We ran DFT-r2SCAN on a Ga atom (bonded to 5 O; 3.81 Å from the defect) at interstitial H (charge +1; as a hydroxyl; nearest metals Ga at 2.3 Å, Zn at 2.5 Å, Ga at 2.5 Å, Ga at 2.5 Å and Zn at 2.8 Å) in amorphous oxide with a metal composition of In:Ga:Zn = 1:4:1 (remark: not checked against measurements; a learned potential made the glass; without the cell's charged background, about 0.2 eV higher per unit of positive charge; with the core hole its sign may differ) and found that its ΔE_B(Ga 1s, initial state) with respect to the pristine-film Ga average is 0.42 eV and its initial-state chemical shift of the Ga 1s XPS binding energy from the same atom's defect-free value is 0.00 eV.
When the reaction [C4H9O3P]H* + Ru(EtCp)(dmpd) → [C4H9O3P]Ru(EtCp)* + Hdmpd (Ru(EtCp)(dmpd) = (2,4-dimethylpentadienyl)(ethylcyclopentadienyl)ruthenium) at a full inhibitor layer of butylphosphonic acid (bound by BuPO3H2 + OH* → PC4H10O3* + H2O; 3.4 per nm²) on amorphous SiO₂ with 4.1×10¹⁴ OH/cm² (lateral cell area: 1.45 nm²) is calculated with r²SCAN+rVV10 (remark: not checked against measurements; one patch of a glass that a learned potential made; the slab has a lower form), the adsorbed-product state energy with respect to the isolated reactants is -0.42 eV.
We ran r²SCAN on HSE06 geometries on a F interstitial defect complexed with Ga-site Al in InGaZnO₄ (IGZO) [No. 10] (Ga and Zn ordered in rows, charge 0, spin 1/2, about C1 symmetry, nucleus: O with 1 Ga at 1.87 Å and 2 Zn at 1.99 to 2.01 Å, 2.34 Å from the atom with the most spin) (remark: in a test radical the isotropic part was over 25% off the all-electron value) and found that its isotropic part of the ¹⁷O hyperfine tensor is -56.9 MHz and its electron–nuclear dipolar coupling constant T for ¹⁷O (A∥ = A_iso + 2T) is -39.4 MHz.
When Ruddlesden-Popper Sr4Ti3O10 ((001) film at -0.5% biaxial strain, space group Cmce, the ideal Ruddlesden-Popper cell's axes a ≤ b) is calculated with PBEsol on r²SCAN+rVV10 geometries (remark: not checked against measurements), the average strontium Born charge along a is 2.47 e, the mean Born charge of strontium in the b direction is 2.47 e, the Born effective charge along c averaged over all Sr ions is 2.67 e, the average titanium Born charge along a is 7.19 e, the mean Born charge of titanium in the b direction is 7.19 e and the Born effective charge along c averaged over all Ti ions is 6.13 e.
We ran r²SCAN+rVV10 on one NH3 molecule in amorphous SiO₂ containing one OH for every six silicon atoms (simulated as Si₃₆O₇₅H₆) (at the top of the barrier for crossing a ring of 9 Si and 9 O at one periodic cell's bottleneck, centred 1.73 Å from the nearest atom of the undisturbed structure, closest gas–glass contact H–O 1.88 Å) (remark: the glass is a bond-switching model) and found that its 7th highest harmonic vibrational wavenumber of the guest in the rigid glass is 900 cm-1, its 8th highest harmonic vibrational wavenumber of the guest in the rigid glass is 780 cm-1, its 9th highest harmonic vibrational wavenumber of the guest in the rigid glass is 520 cm-1, its 10th highest harmonic vibrational wavenumber of the guest in the rigid glass is 370 cm-1 and its 11th highest harmonic vibrational wavenumber of the guest in the rigid glass is 220 cm-1.
We ran ωB97M-V//ωB97X-D3(BJ) on the gas-phase dissociative electron attachment e⁻ + InMe3(OMe2) → InMe2(OMe2)⁻ (as loosely held pieces) + CH3 (remark: not checked against measurements) and found that its thermodynamic threshold (T = 0 K) is 1.84 eV.
We ran r²SCAN-D4//ωB97X-D3(BJ) on the gas-phase reaction HfCp2Cl2 + cyclo[NHSiH2NHSiH2] → Hf(cyclo[NSiH2NHSiH2])CpCl2 + CpH (second reactant: a molecular model of a silazane ring of two Si; surface modeled: silicon nitride) (remark: not checked against measurements; a structure keeps a stray imaginary mode) and found that its heat of reaction ΔH at 298 K is 34.7 kJ/mol.
When the aqueous cleavage of the Si-Si bond of Si(AsH2)(SiH3)(OH)-SiH3 (a cluster model of silicon with arsenic) by F⁻ (3 added explicit waters, c(etchant) = 1 mol/L, associative path instead of the lowest path located) is calculated with PBE0-D3(BJ)/SMD//B3LYP-D4 (remark: this method missed its lab check), the overall free-energy barrier ΔG‡ (25 °C, largest climb from the reactants or any earlier minimum) is 74.7 kJ/mol.
We ran detailed balance with unit sticking on RPBE//rev-vdW-DF2 on AlH(CH3)Cl adsorbed on Al/Sc-terminated Al3Sc(111) (remark: the same calculation in rev-vdW-DF2 missed its lab check on binding energies; some starts fell apart, so it may be short-lived) and found that its log10 k_des (s⁻¹) at 200 °C is 7.1, its log10 k_des (s⁻¹) at 300 °C is 8.8 and its log10 k_des (s⁻¹) at 400 °C is 10.0.
When interstitial O in TiN [Fm-3m] (most stable site, O next to 4 Ti and 4 N, O taken from O2 gas) is calculated with r²SCAN+rVV10 on rescaled r²SCAN geometries (remark: not checked against measurements), the solution energy E_sol excluding zero-point energy is 1.93 eV and the solution energy including r2SCAN zero-point energy is 2.01 eV.
We ran HSE06 on r²SCAN+rVV10 geometries on α-PbO2-type TiO2 with 4 F for O and 1 Ti vacancy in 16 formula units (lowest arrangement found, stress-free) (remark: the same calculation in r2SCAN+rVV10 missed its lab check; these methods wrongly put other TiO2 phases below rutile; the α-PbO2-type cell's phonons weren't tested) and found that its ΔE_tot w.r.t. the rutile-type phase is -0.7 meV per formula unit.
When CH3F adsorbed on bare NiAl(110) (coverage 1.08 per nm², intact) is calculated with r²SCAN+rVV10 (remark: this method missed its lab check), the E_ad (negative values indicate attraction to the surface) is -0.32 eV.
When a free-standing (001) slab, 1.18 nm thick, of NbAs (niobium arsenide) [No. 109] (thickness: 8 atomic layers, termination: asymmetric (Nb on top), top-side adsorbate: ordered H at 8.3 atoms/nm², temperature: 300 K, transport axis: in-plane <100> with the higher conductance) is calculated with PBEsol + non-self-consistent spin-orbit coupling on rescaled r²SCAN geometries (remark: not checked against measurements; functionals differ widely on its moments), the ballistic Landauer conductance per unit width at μ − E_F = -0.2 eV is 7.39 G₀/nm, the ballistic Landauer conductance per unit width at μ − E_F = -0.1 eV is 8.31 G₀/nm, the ballistic Landauer conductance per unit width at μ − E_F = +0.1 eV is 5.35 G₀/nm and the ballistic Landauer conductance per unit width at μ − E_F = +0.2 eV is 3.19 G₀/nm.
We ran PBE0-D3(BJ)//ωB97X-D3(BJ) on the gas-phase dissociative ionization e⁻ + SnH3(OMe) → SnH3⁺ + OCH3 + 2 e⁻ (remark: not checked against measurements) and found that its thermodynamic threshold (T = 0 K) is 10.69 eV.
When an In atom (bonded to 5 O; 3.54 Å from the defect) at an O vacancy (charge 0; the missing O was bonded to 1 In, 1 Ga and 2 Zn; nearest metals Ga at 1.8 Å, Zn at 1.9 Å, Zn at 2.4 Å, In at 2.5 Å and In at 3.4 Å) in amorphous oxide with a metal composition of In:Ga:Zn = 3:1:2 is calculated with LAK on r²SCAN geometries (remark: such values missed their lab check, which had only other elements; a learned potential made the glass), the ¹¹⁵In NMR quadrupolar coupling parameter C_Q is 202 MHz.
When W-substitutional Sc in freestanding ML 2H-WS₂ is calculated with dielectric-dependent range-separated hybrid r²SCAN (remark: such values missed their lab check), the (−/2−) defect level above the top of the valence band is 2.41 eV, the (−/2−) defect level below the bottom of the conduction band is 0.52 eV and the position of the -1/-2 defect transition level relative to E_vac is -4.02 eV.
We ran ωB97M-V/C-PCM//B3LYP-D4 with no outer waters on the reaction [In(H₂O)₆]³⁺ + C₂H₈N₂ ⇌ [In(C₂H₈N₂)(H₂O)₄]³⁺ + 2 H₂O in aqueous solution (ligand, in any protonation state: ethylenediamine) (remark: the same calculation in ωB97M-V/SMD missed its lab check) and found that its log K for binding at 25 °C is 22.7.
We ran LAK on r²SCAN geometries on an In atom (bonded to 5 O; 2.76 Å from the defect) at an O vacancy holding two H (charge +2; as one H on metal and a hydroxyl; the missing O was bonded to 4 In; nearest metals In at 2.0 Å, In at 2.3 Å, In at 2.4 Å, In at 3.0 Å and In at 3.7 Å) in In₂O₃ in the amorphous phase (remark: such values missed their lab check, which had only other elements; a learned potential made the glass) and found that its ¹¹⁵In NMR quadrupolar coupling parameter C_Q is -313 MHz.
When solid Zn2(C6H10NS2)4 (C6H10NS2 has SMILES S=C([S-])N1CCCCC1) (molecular crystal, space group P-1, 1 formula unit per primitive cell) is calculated with rev-vdW-DF2, the average Zn–S bond length is 2.367 Å, the closest intermolecular S···H contact is 2.69 Å, the closest intermolecular S···C contact is 3.41 Å, the shortest H···H contact between neighboring molecules is 2.23 Å and the closest intermolecular Zn···C contact is 4.05 Å.
We ran optB86b-vdW on a 3-layer stack of BN in Ab Bc Ab stacking (stacking notation starts at the bottom, capitals mark anions) (remark: not checked against measurements) and found that its valence band edge referenced to the upper vacuum level is -5.999 eV and its conduction band edge with respect to the vacuum level above the slab is -1.643 eV.
We ran TASK on r²SCAN+rVV10 geometries on a shorted MIM capacitor with a wurtzite Al₀.₆₇Sc₀.₃₃N(0001) dielectric and Al(111) electrodes (8 cation planes thick, ordered alloy with zigzag chains of the rarer cation, fcc Al strained to fit the film, abrupt single-domain model, with 1/3 N added for each outermost cation at its top interface, at the top electrode) (remark: the same calculation in r2SCAN+rVV10 missed its lab check; an electrode reconstructed; includes any change in the interface's bonding) and found that its switching-induced shift of the electron injection barrier (P away from minus toward the electrode) is 0.03 eV.
When gaseous IrOBr4⁻ (triplet, anion of: tetrabromooxoiridium) is calculated with ωB97X-D3(BJ), the zero-point vibrational energy (ZPVE) is 0.170 eV, the lowest harmonic wavenumber ν̃_min is 47 cm-1 and the maximum harmonic vibrational wavenumber is 975 cm-1.
When a pair of neutral O and Lu atoms in vacuum (energies in the center-of-mass system, collision at zero impact parameter, lowest state found) is calculated with scalar-relativistic PBE0 (remark: not checked against measurements), the apsis of the collision at 1000 eV is 0.4711 Å and the apsis of the collision at 3000 eV is 0.3206 Å.
We ran PBEsol + Landauer transport on the bcc W(110) / L10 TiAl(101) junction (from bottom to top, 12:6 cell coincidence, strain no more than 2.4%, close-packed rows aligned) (remark: the same calculation in r2SCAN missed its lab check on sharp joins of pure metals; an idealized interface; its magnetic state is unsure) and found that its RA is 1.61 fΩ m², its average reflection probability R for electrons incident from the lower W side is 59.5 %, its mean electron reflection probability for incidence from the upper TiAl is 58.0 % and its ballistic Landauer conductance per unit area is 0.3658 ×10¹⁵ S/m².
We ran DFT-HSE06 on O-site C in monoclinic zirconium oxide (charge +3, spin 1/2, on the O site with 3 Zr at a mean 2.09 Å, about C1 symmetry, nucleus: O with 1 C at 1.38 Å and 2 Zr at 2.21 to 2.23 Å, 1.38 Å from the atom with the most spin) and found that its local p-channel spin population (PAW-sphere projection) is 0.078 electrons.
We ran HSE06 (relaxed in HSE06) on one added water molecule (whole or as two hydroxyls) in amorphous Ga-Zn oxide (Ga:Zn = 5:1) (at a site beside a void where it rests at charge 0 as two hydroxyls, with O bonded to Ga at 1.93 Å, Ga at 2.10 Å, and O bonded to Ga at 1.90 Å, Ga at 1.97 Å, Fermi level at the conduction band minimum, against water vapour) (remark: a learned potential made the glass; not checked against measurements, and a related check on crystals missed; without dispersion; one site in one model) and found that its defect formation energy E^f[X^q] for q = 0 is 0.18 eV.
When C in place of O in the a-Al₂O₃ stack between TaN(001) electrodes, with an added 4.8 O/nm² (interface #1, 2.1 Å from the electrode's outermost atomic layer, first shell of 2 Al and 1 Ta, 8.0×10¹³/cm²) is calculated with DFT-HSE06 (remark: one site in one model; not checked against measurements), the defect formation energy (DFE) at the electrode's E_F, w.r.t. C(graphite) and molecular O₂ is 6.74 eV.
When a 4-atom Ni cluster on bare AlN(10-10) (unreacted with the surface) is calculated with DFT-PBEsol (remark: the same calculation in r2SCAN+rVV10 missed its lab check; the flat form isn't level), the energy of the heaped or upright form less the flat-lying form is -0.05 eV.
When sphalerite-structure GaN:Lu (33.3 at.% of cations) (stress-free, Ga₃₂Lu₁₆N₄₈ SQS supercell, one configuration) is calculated with HSE06 on r²SCAN+rVV10 geometries (remark: this method missed its lab check), the theoretical band gap (counting any defect levels) is 3.20 eV.
When an In atom (bonded to 5 O; to 6 O without the defect; 2.60 Å from the defect) at interstitial H (charge -1; as a hydroxyl; nearest metals In at 2.6 Å, In at 2.7 Å, In at 2.8 Å, In at 2.9 Å and In at 3.1 Å) in amorphous In-Ga mixed oxide with a molar In-to-Ga ratio of 3:1 is calculated with DFT-r2SCAN (remark: such values missed their lab check, which had only other elements; a learned potential made the glass; it may ionize in a larger cell; metals trap two of the electrons, and in HSE06 such forms are almost never as stable as charge +1), the ¹¹⁵In NMR quadrupolar coupling parameter C_Q is 309 MHz and the quadrupolar asymmetry is 0.43.
We ran r²SCAN+rVV10 on the reaction C2H5O* + H2 → EtOH + H* at a full inhibitor layer of ethanol (bound by EtOH + OH* → C2H5O* + H2O; 5.6 per nm²) on Cu₂O(100) slab with 5.6 bridge-bonded OH per nm² (native Cu oxide model) (lateral cell area: 1.43 nm²) (remark: this method missed its lab check on layers' densities and losses; the gaseous product is hardly bound there) and found that its adsorbed-product state energy with respect to the isolated reactants is 0.70 eV.
We ran r²SCAN+rVV10//rev-vdW-DF2 on the elementary step CH₃CO* + * → CH₂CO* + H* on W(110) (remark: not checked against measurements) and found that its surface reaction energy ΔE, each adsorbate in its own cell is -0.32 eV.